| Crystal | Case | Method | Remark | Result |
|---|---|---|---|---|
| CHOH(ads) → COH(ads) + H(ads) on Al-terminated Ni2Al3(10-11) | - | RPBE//rev-vdW-DF2 | not checked against measurements | ΔE_r (each adsorbed species calculated separately) 0.08 eV |
| a-ZrSiO4 | reaction Zr-O + NH3 → Zr-NH2 + H-O of one molecule with one Zr-O bond, bond selected as typical, Zr–O distance 1.99 Å, first shell of 6 O for the attacked Zr and 3 Zr for the leaving O, Zr–O–Zr angles involving the bond 107°, 119° | PBE0-D3(BJ) on r2SCAN+rVV10 geometries | the same calculation in r2SCAN+rVV10 missed its lab check on reaction energies; a learned potential made the glass; other bonds change too; the search is unsure in glasses with a metal; the attacked bond doesn't fully break | energy of reaction from the separated gas molecule and glass, negative when energetically favored 0.96 eV |
| the reaction SiH2Cl2* → SiH2Cl* + Cl* on Ni/Si-terminated NiSi(111) precovered with 1.7 CH2CHCH2 per nm² | 1.16 nm² cell | r2SCAN+rVV10//rev-vdW-DF2 | not checked against measurements | ΔE_r (each adsorbed species calculated separately) -1.58 eV |
| O-transfer step from adsorbed CHCHCCHCHCHCO to the Rh(100) surface, CHCHCCHCHCHCO* → CHCHCCHCHCHC* + O* | - | RPBE//rev-vdW-DF2 | not checked against measurements | ΔE_r (each adsorbed species calculated separately) 0.37 eV |
| the reaction cyclo[CCCHCHCHCH]* → CCHCHCHCHC* on Si/Ti-terminated C54-TiSi2(131) (axes a < b < c) | - | rev-vdW-DF2 | not checked against measurements | ΔE_r (each adsorbed species calculated separately) 0.55 eV |
| a-La2Si2O7 | reaction La-O + HBr → La-Br + H-O of one molecule with one La-O bond, lowest value found among bonds of this type | rev-vdW-DF2 on r2SCAN+rVV10 geometries | the same calculation in r2SCAN+rVV10 missed its lab check on reaction energies; a learned potential made the glass; the search is unsure in glasses with a metal; the attacked bond doesn't fully break | energy of reaction from the separated gas molecule and glass, negative when energetically favored -1.71 eV |
| the reaction Al(N(CH3)2)(Cp)* → Al(Cp)* + N(CH3)2* on Al/Cu-terminated θ-CuAl2(101) | - | r2SCAN+rVV10//rev-vdW-DF2 | this method puts whole depositions too far uphill | ΔE_r (each adsorbed species calculated separately) 0.07 eV |
| a-Sc2O3 | reaction Sc-O + HF → Sc-F + H-O of one molecule with one Sc-O bond, for a single typical 2.03 Å bond, target Sc 6-fold coordinated by O, leaving O 4-fold by Sc at 92°, 98° and 119° to the bond | PBE0-D3(BJ) on r2SCAN+rVV10 geometries | the same calculation in r2SCAN+rVV10 missed its lab check on reaction energies; a learned potential made the glass; other bonds change too; the search is unsure in glasses with a metal; the molecule falls apart with no barrier; the attacked bond doesn't fully break; includes a lasting rearrangement of the glass | energy of reaction from the separated gas molecule and glass, negative when energetically favored -0.01 eV |